{"compound": "tetragonal CoNi₆W", "space_group": "No. 123", "method": "EAM (force field)", "lowest zone-centre optic mode frequency (negative when imaginary) [cm^-1]": 128.1}
{"compound": "β-InSe", "space_group": "No. 194", "system": "-1% uniaxial strain along [0001]", "method": "r2SCAN+D3(BJ)", "lowest zone-centre optic mode frequency (negative when imaginary) [cm^-1]": 18.28}
{"compound": "NaUSe4", "space_group": "R-3m", "method": "SevenNet-l3i5 (machine-learned potential)", "remark": "doubtful: it relaxed to a cell whose proportions differ from the given one's by over 8%", "lowest zone-centre optic mode frequency (negative when imaginary) [cm^-1]": 42.11}
{"compound": "orthorhombic Al₂B₄Nb", "space_group": "No. 71", "method": "PET-MAD-S 1.6 (machine-learned potential)", "lowest zone-centre optic mode frequency (negative when imaginary) [cm^-1]": 207.8}
{"compound": "trigonal Al₂As₃Ga₄Sb₃", "space_group": "No. 156", "method": "MACE-MPA-0 (machine-learned potential)", "lowest zone-centre optic mode frequency (negative when imaginary) [cm^-1]": 29.88}
{"compound": "MnFe2Ni", "space_group": "P4/mmm", "method": "MEAM (force field)", "lowest zone-centre optic mode frequency (negative when imaginary) [cm^-1]": 126.8}
{"compound": "rhombohedral F₃O₃TeTl₃", "space_group": "No. 146", "method": "SevenNet-0 (machine-learned potential)", "remark": "doubtful: it relaxed to a cell whose proportions differ from the given one's by over 8%", "lowest zone-centre optic mode frequency (negative when imaginary) [cm^-1]": 27.61}
{"compound": "trigonal Ir₆PdSn₄", "space_group": "No. 156", "method": "PET-OMat-S (machine-learned potential)", "lowest zone-centre optic mode frequency (negative when imaginary) [cm^-1]": 22.07}
{"compound": "rhombohedral COS", "space_group": "No. 160", "method": "r2SCAN+D3(BJ)", "lowest zone-centre optic mode frequency (negative when imaginary) [cm^-1]": 103.5}
{"compound": "Cu2GaAsSe4", "space_group": "I-4", "method": "PET-OMat-S+D3(BJ) (machine-learned potential)", "lowest zone-centre optic mode frequency (negative when imaginary) [cm^-1]": 37.76}
{"compound": "orthorhombic MoN₆TiZr₄", "space_group": "No. 38", "method": "PET-OMat-S (machine-learned potential)", "lowest zone-centre optic mode frequency (negative when imaginary) [cm^-1]": 123.0}
{"compound": "hexagonal Cu₆SbSn", "space_group": "No. 187", "method": "PBEsol", "lowest zone-centre optic mode frequency (negative when imaginary) [cm^-1]": 84.98}
{"compound": "NbNi2Zn3", "space_group": "P4/mmm", "method": "PBEsol", "lowest zone-centre optic mode frequency (negative when imaginary) [cm^-1]": 114.6}
{"compound": "gamma AlTi", "system": "+1.5% uniaxial strain along [110]", "method": "MACE-MPA-0 (machine-learned potential)", "lowest zone-centre optic mode frequency (negative when imaginary) [cm^-1]": 223.0}
{"compound": "monoclinic ordered Sn₀.₂Si₀.₈C", "space_group": "No. 8", "method": "PET-OMat-S (machine-learned potential)", "lowest zone-centre optic mode frequency (negative when imaginary) [cm^-1]": 156.1}
{"compound": "hexagonal C₂Hf₄SeTe", "space_group": "No. 187", "method": "PBEsol", "lowest zone-centre optic mode frequency (negative when imaginary) [cm^-1]": 70.42}
{"compound": "monoclinic La₂NbO₈Ta", "space_group": "No. 5", "method": "SevenNet-l3i5 (machine-learned potential)", "lowest zone-centre optic mode frequency (negative when imaginary) [cm^-1]": 95.60}
{"compound": "Pt2NiAg3", "space_group": "C2/m", "method": "EAM (force field)", "lowest zone-centre optic mode frequency (negative when imaginary) [cm^-1]": 73.87}
{"compound": "tetragonal AgCaSi₂Zn", "space_group": "No. 119", "method": "MACE-MPA-0 (machine-learned potential)", "lowest zone-centre optic mode frequency (negative when imaginary) [cm^-1]": 69.42}
{"compound": "monoclinic C₂H₈N₄O₃", "space_group": "No. 14", "system": "at 0.5 GPa", "method": "rVV10", "lowest zone-centre optic mode frequency (negative when imaginary) [cm^-1]": 54.44}
{"compound": "monoclinic In₂O₇Ti₂", "space_group": "No. 12", "method": "SevenNet-l3i5 (machine-learned potential)", "lowest zone-centre optic mode frequency (negative when imaginary) [cm^-1]": 101.0}
{"compound": "rhombohedral As₂B₅Ga₂Sb₅", "space_group": "No. 160", "method": "PET-OMat-S (machine-learned potential)", "lowest zone-centre optic mode frequency (negative when imaginary) [cm^-1]": 31.20}
{"compound": "monoclinic CrIr₂", "space_group": "No. 12", "method": "PBEsol", "lowest zone-centre optic mode frequency (negative when imaginary) [cm^-1]": 108.3}
{"compound": "monoclinic Al₄BaO₇", "space_group": "No. 15", "method": "rigid-ion Morse (force field)", "lowest zone-centre optic mode frequency (negative when imaginary) [cm^-1]": 61.88}